According to r2SCAN, the Ti→Ta substitution at the coincident-site-lattice interface of C54 TiSi2(001) and cubic 3C-SiC(111) (Si-terminated) (substituting on the most open Ti site, one solute atom per 0.59 nm², matched at 3:7 surface cells, rotated by 10.7°, SiC strained by 1.6% and 1%, with a the shortest axis and c the longest) (remark: not checked against measurements; an idealized interface, with no sites tried inside the SiC) has an energy of the segregated solute minus that of the solute on a substitutional site in bulk TiSi2 of 0.15 eV.